Calculated properties

V_N near the SiO2/Si3N4 interface, d = 0.7 Å from interface 1 into a-Si3N4, local coordination 3 × Si / hybrid DFT (HSE06) (remark: one site in one model; a metastable level; this method missed its lab check; includes rebonding) / E − E_V of amorphous Si3N4 for the vertical 0 → -1 transition: 3.94 eV / energy gained by relaxing the defect in charge state -1 from the geometry of charge state 0: 1.16 eV / E − E_V of amorphous Si3N4 for the vertical -1 → 0 transition: 1.60 eV / energy gained by relaxing the defect in charge state 0 from the geometry of charge state -1: 1.18 eV / mass-weighted structural difference between the equilibrium geometries in charge states 0 and -1: 3.4 amu^½ Å